First-principles data

Formula  Symmetry  Method  Bulk modulus B_0 [GPa]
SnSi5  P3m1  GGA-PBE  74